AuSn (P63/mmc, #194), NiAs-type structure, in shear on (10-10) along [-12-10], other stresses relaxed by DFT-r2SCAN (remark: not checked against measurements; in r2SCAN an instability sets in before the peak) -> γ_eng at τ_peak 31.5 %
cobalt (P63/mmc, #194), in shear on (11-22) along [-1-123], other stresses relaxed by RPBE (remark: not checked against measurements; the functionals may not fail in the same way) -> γ_eng at τ_peak 12.2 %